Computed values

ScHfNi (Pnma), (001) facet, 15.3 Å slab by r²SCAN+rVV10 -> work function Φ 3.12 eV
MoCoRhCu (I-4m2) by DFT-HSE06 -> volume per atom 12.5 Å^3/atom
Cd2HgO3 (R-3m), (11-20) surface, 3.4 Å film by DFT-PBEsol -> theoretical energy band gap 1.23 eV
SrRuPF (P4/nmm), (100) surface, 14.0 Å film by SG4 (remark: doubtful: it includes the strain energy of another functional's geometry) -> specific surface energy 1.33 J/m²
LaSnSe (I4/mmm), neutral Se interstitial, 30-atom cell, from the pure elements by DFT-PBEsol (remark: doubtful) -> energy of formation -0.49 eV
RhTeBr (C2/m) by r²SCAN+D3(BJ)-ATM -> theoretical energy band gap 0.81 eV
Ga<sub>4</sub>Se<sub>3</sub>S (C2/m), freestanding sheet, 3L by HSE06+D3(BJ) (remark: doubtful) -> CBM effective mass 0.30 m₀
HfZr<sub>3</sub>Mo<sub>4</sub>Si<sub>4</sub> (Pm) by AM05 (remark: doubtful: it includes the strain energy of another functional's geometry) -> energy of mixing ΔE<sub>mix</sub> (reference states: HfMoSi and ZrMoSi, both in space group Pnma) 0.430 meV/atom
CrWN2 (Cm), P substituting for N (site 2 of 2), 1 in 16 by DFT-PBEsol -> density of states within about 0.4 eV of the Fermi energy 0.533 states/eV per atom, spin polarization P close to the Fermi level -0.21 %, total spin magnetic moment of the cell 2.191 μB, largest single-site spin moment (m<sub>max</sub>) 1.993 μB
Ga<sub>7</sub>N<sub>2</sub>P<sub>2</sub>As<sub>3</sub> (P1), neutral nitrogen on the phosphorus site (N<sub>P</sub>) (site 1 of 2), 28-atom supercell, referenced to the pure elements by DFT-PBEsol -> energy of formation 0.52 eV
CuI<sub>2</sub>O<sub>6</sub> (P2<sub>1</sub>/m) by rVV10 -> largest single-site spin moment (m<sub>max</sub>) 0.619 μB
Ti<sub>2</sub>CuAl<sub>3</sub> (P3m1), gold dopant on a copper site (Au<sub>Cu</sub>), 1 out of 4 by DFT-HSE06 (remark: doubtful: it includes the strain energy of another functional's geometry) -> substitution energy E<sub>sub</sub> -0.87 eV
W<sub>3</sub>Ti<sub>5</sub>Si<sub>8</sub> (Pmm2), neutral missing silicon atom (v<sub>Si</sub>) (site 2 of 4), supercell size: 32 atoms by HISS+SOC -> density of states within about 0.4 eV of the Fermi energy 0.390 states/eV per atom
stannite copper zinc silicon selenide, indium dopant on a zinc site (In<sub>Zn</sub>), 1 out of 4 by DFT-HSE06 (remark: doubtful: the cells may be in different spin or electronic states, so their differences needn't come from the stated change) -> theoretical largest energy gap near the Fermi level 0.799 eV [measured: undoped Cu2ZnSiSe4 (wurtz-stannite, Pmn21): band gap 2.2 eV (300 K, indirect)]
Sr<sub>3</sub>Cu<sub>2</sub>Ge<sub>3</sub> (Cmcm), neutral native germanium interstitial (Ge<sub>i</sub>), 32-atom supercell, referenced to the pure elements by DFT-PBEsol (remark: doubtful: it relaxed to a cell whose proportions differ from the given one's by over 8%) -> energy of formation 0.15 eV
MgYAl<sub>4</sub> (P-3m1), tin dopant on a magnesium site (Sn<sub>Mg</sub>), 1 out of 6 by DFT-HSE06 -> density of states within about 0.4 eV of the Fermi energy 0.386 states/eV per atom
YScN<sub>2</sub> (C2/m), neutral missing scandium atom (v<sub>Sc</sub>) (site 1 of 2), supercell size: 32 atoms by DFT-r2SCAN -> average outward movement of the atoms coordinating the defect site 0.207 Å, largest displacement of a host atom 0.245 Å
Ru<sub>2</sub>Rh<sub>2</sub>Co<sub>5</sub> (Imm2) by MS1 -> density of states within about 0.4 eV of the Fermi energy 1.035 states/eV per atom, spin polarization P close to the Fermi level -3.20 %, largest single-site spin moment (m<sub>max</sub>) 1.921 μB
Sr<sub>2</sub>TeH<sub>2</sub> (C2/m) by DFT-HSE06 -> volume per atom 22.6 Å^3/atom
Y<sub>8</sub>SnSb<sub>3</sub>Te<sub>4</sub> (R-3m), neutral missing antimony atom (v<sub>Sb</sub>), supercell size: 32 atoms by DFT-r2SCAN -> density of states within about 0.4 eV of the Fermi energy 0.398 states/eV per atom
Cd<sub>5</sub>SSe<sub>4</sub> (I-4m2), (100) facet, 6.4 Å slab by r²SCAN+rVV10 -> specific surface energy 0.52 J/m²
FeTi<sub>2</sub>Si<sub>2</sub> (C2/m), (010) facet, 3.7 Å slab by DFT-r2SCAN -> work function Φ 4.53 eV
Zr<sub>4</sub>GaN<sub>2</sub>S (P-6m2), bismuth dopant on a zirconium site (Bi<sub>Zr</sub>) (site 2 of 2), 1 out of 16 by DFT-HSE06 (remark: doubtful) -> substitution energy E<sub>sub</sub> 3.68 eV
InB<sub>4</sub>P<sub>5</sub> (Cm), neutral indium on the phosphorus site (In<sub>P</sub>) (next to 3 B), supercell size: 30 atoms by GFN1-xTB (tight binding) -> density of states within about 0.4 eV of the Fermi energy 0.113 states/eV per atom